amorphous Al2O3 with 7.2 OH per nm², reaction O-[C3H9Si]* + GaCl3 → O-GaCl2* + [C3H9Si]Cl at a full inhibitor layer of (dimethylamino)trimethylsilane (bound by SiMe3(NMe2) + H* → SiC3H9* + C2H7N; 2.7 per nm²), 1.11 nm² cell, gas at 10 Pa by transition-state theory on ωB97M-V//r²SCAN+rVV10 (remark: not checked against measurements; one patch of a glass that a learned potential made; the slab has a lower form; with estimated vibrations) → log10 of the rate constant from the adsorbed state in s⁻¹ at 250 °C -2.9
amorphous SiO2 surface with an OH density of 4.1 nm⁻², reaction [C2H3O2]* + Mo(NMe2)4 → NMe2* + [C2H3O2]Mo(NMe2)3 (Mo(NMe2)4 = tetrakis(dimethylamido)molybdenum) at a full inhibitor layer of acetic acid (bound by AcOH + OH* → C2H3O2* + H2O; 3.4 per nm²), less one molecule per cell,, in-plane cell area 1.45 nm², pressure of the gas 10 Pa by transition-state theory on rev-vdW-DF2//r²SCAN+rVV10 (remark: not checked against measurements; from a constrained structure, not a true saddle; one patch of a glass that a learned potential made; the slab has a lower form; with estimated vibrations) → log10 of the rate constant from the adsorbed state in s⁻¹ at 250 °C 5.0
bare ruthenium(0001), reaction HfCp2Cl2 → C10H9Cl2Hf* + H* (by C-H scission; HfCp2Cl2 = dichlorobis(cyclopentadienyl)hafnium) at a full inhibitor layer of acetic acid (bound by AcOH → C2H3O2* + ½ H2; 7.6 per nm²), in-plane cell area 1.57 nm², pressure of the gas 10 Pa by transition-state theory on rev-vdW-DF2//r²SCAN+rVV10 (remark: not checked against measurements; a surface atom is drawn up, over an unknown barrier; from a constrained structure, not a true saddle; with estimated vibrations) → log10 of the rate constant from the adsorbed state in s⁻¹ at 250 °C -45.7
bare tungsten(110), reaction Zr(NMe2)4 → Zr(NMe2)3* + NMe2* (Zr(NMe2)4 = tetrakis(dimethylamido)zirconium) at a full inhibitor layer of acetic acid (bound by AcOH → C2H3O2* + ½ H2; 7.4 per nm²), in-plane cell area 1.48 nm², pressure of the gas 10 Pa by transition-state theory on optB88-vdW//r²SCAN+rVV10 (remark: not checked against measurements; from a constrained structure, not a true saddle; the inhibitors move aside, over an unknown barrier; with estimated vibrations) → log10 of the rate constant from the adsorbed state in s⁻¹ at 250 °C -52.8
amorphous HfO2 surface with an OH density of 6.7 nm⁻², reaction Hf(NEtMe)4 → HfC12H32N4(H)* (in which the surface's O-H bond parts, with what it took from the surface in brackets; Hf(NEtMe)4 = tetrakis(ethylmethylamido)hafnium) at a full inhibitor layer of (dimethylamino)trimethylsilane (bound by SiMe3(NMe2) + H* → SiC3H9* + C2H7N; 2.5 per nm²), less one molecule per cell,, in-plane cell area 1.19 nm², pressure of the gas 10 Pa by transition-state theory on HSE06-D3(BJ)//r²SCAN+rVV10 (remark: not checked against measurements; crowded by its periodic images; one patch of a glass that a learned potential made; with estimated vibrations) → log10 of the rate constant from the adsorbed state in s⁻¹ at 250 °C 2.1
amorphous Si3N4 with 4.3 NH2 and 4.3 NH per nm², reaction Ru(C6H6)(chd) → Ru(C6H6)* + chd (Ru(C6H6)(chd) = (benzene)(1,3-cyclohexadiene)ruthenium) at a full inhibitor layer of acetylacetone (enol) (bound by Hacac + NH2* → C5H7O2* + NH3; 3.4 per nm²), less one molecule per cell,, 1.16 nm² cell, gas at 10 Pa by transition-state theory on rev-vdW-DF2//r²SCAN+rVV10 (remark: not checked against measurements; from a constrained structure, not a true saddle; its edge-sharing tetrahedra may be unusually reactive; one patch of a glass that a learned potential made; the slab has a lower form; the true top may be higher; with estimated vibrations) → log10 of the rate constant from the adsorbed state in s⁻¹ at 250 °C -20.7
bare molybdenum(110), reaction MoCl5 → MoCl4* + Cl* at a full inhibitor layer of butylphosphonic acid (bound by BuPO3H2 → PC4H10O3* + ½ H2; 5.9 per nm²), in-plane cell area 1.54 nm², pressure of the gas 10 Pa by transition-state theory on optB88-vdW//r²SCAN+rVV10 (remark: not checked against measurements; each molecule is taken to wait as the bound ion; from a constrained structure, not a true saddle; the adsorbed precursor is ionized, so this holds only at about one per cell; with estimated vibrations) → log10 of the rate constant from the adsorbed state in s⁻¹ at 400 °C -48.9
bare TiN(100), reaction [C2H3O2]* + Ru(chd)(CO)3 → [C2H3O2]Ru(chd)(CO)2* + CO (Ru(chd)(CO)3 = tricarbonyl(1,3-cyclohexadiene)ruthenium) at a full inhibitor layer of acetic acid (bound by AcOH → C2H3O2* + ½ H2; 5.6 per nm²), 1.78 nm² cell, gas at 10 Pa by transition-state theory on optB88-vdW//r²SCAN+rVV10 (remark: not checked against measurements; from a constrained structure, not a true saddle; its electronic state is in doubt; with estimated vibrations) → log10 of the rate constant from the adsorbed state in s⁻¹ at 250 °C -27.5
bare copper(111), reaction Hf(MeCp)2Me(OMe) → Hf(MeCp)2(OMe)* + Me* (Hf(MeCp)2Me(OMe) = methoxo(methyl)bis(methylcyclopentadienyl)hafnium) at a full inhibitor layer of acetic acid (bound by AcOH → C2H3O2* + ½ H2; 6.7 per nm²), less one molecule per cell,, in-plane cell area 1.48 nm², pressure of the gas 10 Pa by transition-state theory on rev-vdW-DF2//r²SCAN+rVV10 (remark: not checked against measurements; an unconfirmed saddle; the inhibitors move aside, over an unknown barrier; with estimated vibrations) → log10 of the rate constant from the adsorbed state in s⁻¹ at 250 °C -2.5
hydroxylated m-ZrO2(-111) with 4.5 bridging OH/nm², reaction O-H* + MoO2Cl2 → O-MoO2Cl* + HCl at a full inhibitor layer of (dimethylamino)trimethylsilane (bound by SiMe3(NMe2) + H* → SiC3H9* + C2H7N; 3.0 per nm²), in-plane cell area 1.33 nm², pressure of the gas 10 Pa by transition-state theory on ωB97M-V//r²SCAN+rVV10 (remark: not checked against measurements; from a constrained structure, not a true saddle; the top may be a constrained point on the way into the layer; with estimated vibrations) → log10 of the rate constant from the adsorbed state in s⁻¹ at 400 °C 3.0